Ga1 O6 Sr2 Ta1 (space group I4/m, no. 87), neutral vacant oxygen site by r2SCAN meta-GGA → change of the net moment by a vacancy 0.00 μB